AlCu6 (space group R-3m) by EAM (force field) → volume 12.5 Å³ per atom
Cl2CrF4La (space group I4/mmm) by GGA-PBEsol → volume 22.4 Å³ per atom